Computed values

When Fr<sub>4</sub>SrCdPo<sub>4</sub> [I222, #23] is calculated with r2SCAN+rVV10, the volume is 52.3 Å³ per atom.